DFT results

adsorbate-free Cu(111), Cl atom (bonded to 3 Cu of the surface; one of 2 alike) of the adsorbed product of the step MoO2Cl* → MoO2* + Cl* (earlier: MoO2Cl2 dissociates at its bond to Cl), adsorption density 1.14 nm⁻² | r2SCAN on r2SCAN+rVV10 geometries (remark: the product may have lower forms) | Bader charge of Cl (ground state): -0.50 e | Bader charge of Cl (with the core hole, counting its charge): -0.01 e | adsorbate's gain of Bader electrons with the core hole (which overstates the charge transfer): 0.59 | range of the initial-state Cl 2p3/2 shifts over the like atoms (highest less lowest): 0.07 eV
2×1-reconstructed Si(100) slab with both atoms of every dimer singly F-terminated, Cl atom (in AlCl2; bonded to Al; Cl-Al 2.07 Å) of reacted AlCl3 (split into AlCl2F (with F from the slab, on F) and Cl (on Si)), adsorption density 0.85 nm⁻² | r2SCAN on r2SCAN+rVV10 geometries (remark: other products may be lower) | Bader charge of Cl (ground state): -0.78 e | Bader charge of Cl (with the core hole, counting its charge): 0.06 e | adsorbate's gain of Bader electrons with the core hole (which overstates the charge transfer): 0.15